DFT results

We ran DFT-PBEsol on a film, in (11-20) orientation, of Ag3Al (about 9 Å thick, with Mg for the outermost Ag) and found that its WF is 3.29 eV.

When the SbZn2Zr (100) surface (#119) (7.9 Å film) is calculated with vdW-DF3-opt2, the WF is 4.25 eV.

We ran DFT-PBEsol on the CuGaSn (11-20) surface (#166) (10.7 Å film) and found that its WF is 4.41 eV.

When the C5Nb2Ta4 (110) surface (#12) (13.5 Å film) is calculated with DFT-HSE06, the WF is 3.52 eV.